DFT results

Calculations on the (010) face of monoclinic CsMgInAs₂ (C2/m) (8.8 Å slab) with MS0 (remark: doubtful: it includes the strain energy of another functional's geometry) yield a surface energy σ of 0.5 J/m2.
With HSE06, we obtain for the (100) surface of Y2Ge3N4O3 (P-421m) (11.7 Å film) a surface energy σ of 1.9 J/m2.
With PBEsol, we obtain for the (100) surface of CaIn2Ir4Ge4 (I-42m) (10.3 Å film) a surface energy σ of 2.0 J/m2.
Calculations on the (100) surface of BeAg2SnS4 (I-42m) (10.5 Å film) with r2SCAN yield a surface energy σ of 0.8 J/m2.
Calculations on the (001) surface of UPb2TeO8 (P21/c) (4.0 Å film) with LDA+U yield a surface energy σ of 0.8 J/m2.
Calculations on the (100) face of tetragonal Sc₃GeN (P4/mbm) (12.2 Å slab) with r2SCAN yield a surface energy σ of 1.4 J/m2.
Calculations on the (010) face of baddeleyite-type scandium oxide fluoride (5.1 Å slab) with r2SCAN yield a surface energy σ of 2.2 J/m2.
With PBEsol, we obtain for the (010) surface of Sc2Au6In (C2/m) (15.0 Å film) a surface energy σ of 1.2 J/m2.
With PET-OMAD-S (machine-learned potential), we obtain for the (11-20) face of rhombohedral In₃Al₂P₄Sb (R3m) (6.2 Å slab) a surface energy σ of 0.7 J/m2.
Calculations on the (001) face of clinopyroxene manganese metagermanate (10.3 Å slab) with HSE06 (remark: not the ground state) yield a surface energy σ of 1.0 J/m2.
With PET-OMat-S (machine-learned potential), we obtain for the (0001) face of rhombohedral Pd₂Se₃ (R-3c) (10.9 Å slab) a surface energy σ of 0.1 J/m2.
Calculations on the (110) face of orthorhombic Sc₃GaO (Cmcm) (9.5 Å slab) with PBEsol yield a surface energy σ of 1.5 J/m2.